First-principles data

[HSE06] Sc2Pt4AlGe [Amm2], Ir at the Pt position (IrPt) (next to 1 Al, 2 Ge, 4 Pt and 4 Sc), 1 of 12 replaced: electronic DOS in a window of about ±0.4 eV centered on the Fermi energy = 0.257 states/eV per atom